Q: What does r²SCAN give for the (301) surface of FeCo8 [I4/mmm]?
A: The work function is 4.88 eV.